DFT results

Formula; Space group; Case; Functional; Remark; Result
La4NiN2; Cmcm; (001)-oriented surface; r²SCAN; -; E_vac − EF 2.94 eV
Li2Ta5Ru3Ir3Al2Sn3; Imm2; (011)-oriented surface; r²SCAN; may be polar; surface energy σ 2.26 J m⁻²